Calculated properties

Hg2Cd2SSe2Te in C2, No. 5 by rVV10 (remark: doubtful: it includes the strain energy of another functional's geometry) -> energy relative to the composition-weighted average of Cd4SSe2Te and Hg4SSe2Te in their I-42m forms 3.496 meV atom⁻¹
HgCd3SSe2Te in Cm, No. 8 by LAK (remark: doubtful: it includes the strain energy of another functional's geometry) -> energy relative to the composition-weighted average of Cd4SSe2Te and Hg4SSe2Te in their I-42m forms 1.967 meV atom⁻¹